Simulation summary

| crystal | system | theory | remark | result |
|---|---|---|---|---|
| one Y atom on suspended single-layer 1H-MoSe₂ with a vacancy cluster of one Mo plus its six nearest-neighbour Se atoms | - | r2SCAN+rVV10 | not checked against measurements; the empty opening is metastable; leaving the opening costs more | barrier to pass through the sheet from where it lands 0.02 eV; barrier to pass through the sheet from its deepest site 0.16 eV |
| isolated Cl atom on free-standing 1L h-BN with a hexagonal six-atom pore whose 6 rim atoms are each bonded to one H | - | HSE06-D3(BJ) on r2SCAN+rVV10 geometries | r2SCAN+rVV10 missed the one such barrier measured; partly strain, at r2SCAN+rVV10's lattice constant | barrier to pass through the sheet from where it lands 0.72 eV; energy relative to the free atom (at the transition state for passing through) 0.21 eV; energy relative to ½ Cl2 (at the transition state for passing through) 1.52 eV; energy relative to an adatom on the pristine sheet (at the transition state for passing through) 0.71 eV |
| one B atom on free-standing monolayer h-BN with a 21.8° tilt boundary of pentagons and heptagons, with B-B bonds | inequivalent top and bottom sides of the relaxed defect, top assigned to one of them by convention | HSE06-D3(BJ) on r2SCAN+rVV10 geometries | r2SCAN+rVV10 missed the one such barrier measured; bonds of the sheet break open; the top is no saddle, but the path's highest minimum; only between two bound sites, not for getting free; leaving the opening costs more; changing places with one of the sheet's atoms may be far easier; partly strain, at r2SCAN+rVV10's lattice constant | barrier to pass through the sheet from where it lands (from above) 0.69 eV; barrier to pass through the sheet from where it lands (from below) 0.00 eV |
| one potassium atom on free-standing monolayer 1H-MoSe₂ with a vacancy of one molybdenum and three of its selenium neighbours (cut from the upper face) | - | RPBE on r2SCAN+rVV10 geometries | not checked against measurements | barrier to pass through the sheet from where it lands (from above) 2.62 eV; barrier to pass through the sheet from where it lands (from below) 2.46 eV |
| one H atom on suspended single-layer 1H-MoS₂ with one upper-face S replaced by O | - | RPBE-D3(0) on r2SCAN+rVV10 geometries | r2SCAN+rVV10 missed the one such barrier measured; the atom probably desorbs more easily than it passes; partly strain, at r2SCAN+rVV10's lattice constant | barrier to pass through the sheet from where it lands (from above) 1.38 eV; barrier to pass through the sheet from where it lands (from below) 0.97 eV |
| one Cs atom on suspended single-layer 1H-WS₂ with a vacancy cluster of one W plus its six nearest-neighbour S atoms | - | RPBE on r2SCAN+rVV10 geometries | not checked against measurements; the empty opening is metastable; leaving the opening costs more | barrier to pass through the sheet from where it lands 2.07 eV |
| one Fe atom on suspended single-layer 1H-WS₂ with one O substituting for S on the upper side | - | RPBE on r2SCAN+rVV10 geometries | not checked against measurements; the path crosses beside the opening; assumes that the spin changes freely | barrier to pass through the sheet from where it lands (from above) 2.41 eV; barrier to pass through the sheet from where it lands (from below) 2.84 eV |
| Nb single atom + 2 V_Se2 (adjacent columns) in free-standing 1H-WSe₂ monolayer | - | r2SCAN+rVV10 | not checked against measurements; leaving the opening costs more | barrier to pass through the sheet from where it lands 1.34 eV |
| Sr/1H-MoTe₂ monolayer with one upper-face Te monovacancy (one Sr atom, no substrate) | - | rev-vdW-DF2 on r2SCAN+rVV10 geometries | not checked against measurements; from below, a trap on the path costs more to leave; assumes that the spin changes freely | barrier to pass through the sheet from where it lands (from above) 4.64 eV; barrier to pass through the sheet from where it lands (from below) 2.73 eV |
| Re adatom on free-standing single-layer hexagonal BN with a four-atom vacancy (one N plus its three nearest neighbours) whose 6 rim atoms are singly H-terminated | - | RPBE on r2SCAN+rVV10 geometries | not checked against measurements; a trap on the path costs more to leave; assumes that the spin changes freely | barrier to pass through the sheet from where it lands 1.56 eV |
| one O atom on free-standing graphene with a four-atom hole (one C and its three neighbours) | - | r2SCAN+rVV10 | r2SCAN+rVV10 missed the one such barrier measured; a lower site may be missing; the atom falls into the opening, which then holds it; leaving the opening costs more | barrier to pass through the sheet from where it lands 0.00 eV |
| one Bi atom on free-standing monolayer 1H-MoSe2 with O in place of one Se of the upper face | - | r2SCAN+rVV10 | not checked against measurements; assumes that the spin changes freely | barrier to pass through the sheet from where it lands (from above) 5.38 eV; barrier to pass through the sheet from where it lands (from below) 5.19 eV |
| one Cr atom on free-standing monolayer 1H-MoS2 with one S vacancy in the upper face, at 2% biaxial tension | - | rev-vdW-DF2 on r2SCAN+rVV10 geometries | not checked against measurements; the top is a crossing of two electronic states; assumes that the spin changes freely | barrier to pass through the sheet from where it lands (from above) 2.93 eV; barrier to pass through the sheet from where it lands (from below) 1.89 eV |
| one Cs atom on free-standing monolayer 1H-MoS2 with three empty S columns about one ring | - | RPBE on r2SCAN+rVV10 geometries | not checked against measurements | barrier to pass through the sheet from where it lands 6.92 eV |
| one Bi atom on suspended single-layer 1H-WS₂ with one O substituting for S on the upper side | - | HSE06+rVV10 on r2SCAN+rVV10 geometries | not checked against measurements; assumes that the spin changes freely | barrier to pass through the sheet from where it lands (from above) 8.26 eV; barrier to pass through the sheet from where it lands (from below) 8.14 eV |
| Re/1T-TiS₂ monolayer with one upper-face S monovacancy (one Re atom, no substrate) | - | rev-vdW-DF2 on r2SCAN+rVV10 geometries | not checked against measurements; a trap on the path costs more to leave | barrier to pass through the sheet from where it lands (from above) 0.49 eV; barrier to pass through the sheet from where it lands (from below) 1.07 eV |
| Ca/1T-SnS₂ monolayer with one upper-face S monovacancy (one Ca atom, no substrate) | - | RPBE on r2SCAN+rVV10 geometries | not checked against measurements; a trap on the path costs more to leave; from below, a trap on the path costs more to leave | barrier to pass through the sheet from where it lands (from above) 0.65 eV; barrier to pass through the sheet from where it lands (from below) 1.10 eV |
| one Re atom on free-standing monolayer 1H-MoTe2 with two Te vacancies, one in each face and as close as they can be | - | r2SCAN+rVV10 | not checked against measurements; the path didn't fully converge; may not be converged; leaving the opening costs more | barrier to pass through the sheet from where it lands 0.46 eV |
| single In atom on free-standing 1L 1H-MoS₂ with one S vacancy in the upper face at ε = +2% (biaxial tension) | - | RPBE on r2SCAN+rVV10 geometries | not checked against measurements; the top is a crossing of two electronic states | barrier to pass through the sheet from where it lands (from above) 5.70 eV; barrier to pass through the sheet from where it lands (from below) 5.37 eV |
| single Li atom on free-standing 1L 1H-MoS₂ with one S vacancy in the upper face at ε = +6% (biaxial tension) | - | RPBE on r2SCAN+rVV10 geometries | not checked against measurements | barrier to pass through the sheet from where it lands (from above) 2.37 eV; barrier to pass through the sheet from where it lands (from below) 2.48 eV |
| one S atom on free-standing graphene with a trivacancy | - | RPBE-D3(0) on r2SCAN+rVV10 geometries | r2SCAN+rVV10 missed the one such barrier measured; bonds of the sheet break open; only between two bound sites, not for getting free; the top is a crossing of two spin states, not a saddle; leaving the opening costs more; partly strain, at r2SCAN+rVV10's lattice constant | barrier to pass through the sheet from where it lands 0.69 eV |
| one F atom on free-standing monolayer h-BN with a single B vacancy whose 3 rim atoms are replaced by O | - | RPBE-D3(0) on r2SCAN+rVV10 geometries | r2SCAN+rVV10 missed the one such barrier measured; bonds of the sheet break open; partly strain, at r2SCAN+rVV10's lattice constant | barrier to pass through the sheet from where it lands 1.68 eV; energy relative to the free atom (at the transition state for passing through) -0.20 eV; energy relative to ½ F2 (at the transition state for passing through) 0.77 eV; energy relative to an adatom on the pristine sheet (at the transition state for passing through) 1.59 eV |
| one V atom on free-standing monolayer 1H-WS2 with two neighbouring empty S columns | - | RPBE on r2SCAN+rVV10 geometries | not checked against measurements; leaving the opening costs more | barrier to pass through the sheet from where it lands 2.17 eV |
| Cs adatom on a free-standing 1H-MoTe₂ monolayer with a V_Te2 column vacancy (top and bottom Te of the same column missing) | - | rev-vdW-DF2 on r2SCAN+rVV10 geometries | not checked against measurements | barrier to pass through the sheet from where it lands 2.63 eV |